MACE-MPA-0 (machine-learned potential) run on Si2AsP3O14 [P1] finished: transverse speed of sound in a polycrystal = 5.080 km/s, elastic Debye temperature = 774.4 K
MACE-MPA-0 (machine-learned potential) run on Sc3InO6 [Pc] finished: transverse speed of sound in a polycrystal = 4.011 km/s, elastic Debye temperature = 584.4 K
PET-OMAD-S+D3(BJ) (machine-learned potential) run on ordered Si0.75Ge0.25SSe [P1] finished: transverse speed of sound in a polycrystal = 2.198 km/s, elastic Debye temperature = 258.1 K
MACE-MPA-0 (machine-learned potential) run on ordered Mg0.25Cd0.5Zn0.25Te0.5Se0.5 [P1] finished: transverse speed of sound in a polycrystal = 1.788 km/s, elastic Debye temperature = 190.4 K
PET-MAD-S 1.6+D3(BJ) (machine-learned potential) run on Sc2AlIn3N6 [Cm] finished: transverse speed of sound in a polycrystal = 3.289 km/s, elastic Debye temperature = 453.9 K
DFT-LDA run on ordered In0.5Sc0.5N [Pmmn] finished: transverse speed of sound in a polycrystal = 4.239 km/s, elastic Debye temperature = 619.4 K
MACE-MPA-0 (machine-learned potential) run on Ta2AsPO10 [C2] finished: transverse speed of sound in a polycrystal = 2.725 km/s, elastic Debye temperature = 373.0 K
PET-MAD-S 1.6 (machine-learned potential) run on ordered Mg0.25Zn0.75Sn0.5Si0.5N2 [C2] finished: transverse speed of sound in a polycrystal = 4.057 km/s, elastic Debye temperature = 589.1 K
GGA-PBEsol run on Sr3Ti2RuO9 [P-3m1] finished: transverse speed of sound in a polycrystal = 4.341 km/s, elastic Debye temperature = 631.1 K
PW91 run on Ge5C3 [P-43m] finished: transverse speed of sound in a polycrystal = 4.084 km/s, elastic Debye temperature = 540.8 K
GFN1-xTB (tight binding) run on ordered Ga0.5Al0.5As0.75P0.25 [Fmm2] finished: transverse speed of sound in a polycrystal = 2.755 km/s, elastic Debye temperature = 324.1 K
PET-OMat-S+D3(BJ) (machine-learned potential) run on Rb4PdPtC4 [C2/m] finished: transverse speed of sound in a polycrystal = 1.922 km/s, elastic Debye temperature = 215.6 K